DFT results

Hf3Zn2In, (101) film, about 12 Å thick ({301} on the underlying tetragonal axes)
functional: HSEsol
electron work function: 4.05 eV

TaNb5As2P4 in Cm, neutral O interstitial, 36-atom cell
functional: hybrid DFT (HSE06)
density of states N(E) averaged over approximately EF ± 0.4 eV: 0.177 states/eV per atom

trigonal IrNi₃Se₈ in P-3m1
functional: r2SCAN+rVV10
density of states N(E) averaged over approximately EF ± 0.4 eV: 0.395 states/eV per atom

La2Cu2SO3 in R-3m
functional: DFT (PBEsol)
remark: doubtful
direction-averaged hole mass mh (harmonic mean): 2.087 m₀

Al5PAsSb3 in Imm2, (010) surface, 8.4 Å film
functional: HSE12
theoretical minimum direct band gap: 1.690 eV

hexagonal Ca₂NCl (calcium nitride chloride) in P6₃/mmc, (11-20) face, 7.2 Å thin film
functional: HISS
remark: doubtful: it includes the strain energy of another functional's geometry
surface energy σ: 0.98 J m⁻²

Hf6CN in P312
functional: SevenNet-l3i5 (machine-learned potential)
formation energy per atom: -0.77 eV atom⁻¹

NbRuIr2 in P4/mmm
functional: r2SCAN+SOC
density of states N(E) averaged over approximately EF ± 0.4 eV: 0.658 states/eV per atom

cubic CoFeTiV in F-43m
functional: DFT (PBEsol)
wavenumber of the lowest-lying optical phonon at the Brillouin zone centre (negative if imaginary): 205.7 cm⁻¹

V4Cu3Ni in Fmm2
functional: N12
theoretical band gap Eg: 0.00 eV

A15 Nb₃Si in Pm-3n, point defect Pd_Si, 1-in-8 replacement
functional: DFT (PBEsol)
ΔE_sub: 1.01 eV

rhombohedral GeIn₄Se₈Sn in R3m, point defect V_Se⁰ (next to 1 Ge, 2 In and 1 Sn), 28 atoms per supercell
functional: DFT (PBEsol)
mean outward displacement of first-shell atoms from the defect site: 0.043 Å
largest host-atom relaxation distance: 0.550 Å